Pd6ZnSb (P4/mmm) by r2SCAN => Fermi-level DOS projected onto Pd 4d orbitals (per eV per Pd atom) 0.74, Fermi-level DOS projected onto Zn 3d orbitals (per eV per Zn atom) 0.010, Fermi-level DOS projected onto Sb 5s orbitals (per eV per Sb atom) 0.068, Fermi-level DOS projected onto Sb 5p orbitals (per eV per Sb atom) 0.30
Mo3S4 (P-1) by r2SCAN => ħω_p 1.80 eV, root-mean-square Fermi velocity 2.85 ×10⁵ m/s, product of electrical resistivity ρ and carrier mean free path λ 47.3 ×10⁻¹⁶ Ω m², minimum unscreened plasma frequency 0.89 eV, plasma frequency along the direction where it is highest 2.56 eV, resistivity × MFP along the best axis 24.7 ×10⁻¹⁶ Ω m²